Task: estimate the r2SCAN meta-GGA result for CrTa2B6 in P6/mmm, #191.
Answer: E_form -0.60 eV/atom

Q: What does r2SCAN meta-GGA give for CuNbZr in P4/nmm, #129?
A: The plasma frequency ω_p is 5.09 eV, the root mean square (RMS) electron velocity on the Fermi surface is 4.58 ×10⁵ m/s, the ρλ is 9.17 ×10⁻¹⁶ Ω m², the minimum plasma frequency is 3.52 eV, the largest principal value of ω_p is 5.71 eV and the resistivity scaling figure of merit ρλ for the best axis is 7.28 ×10⁻¹⁶ Ω m².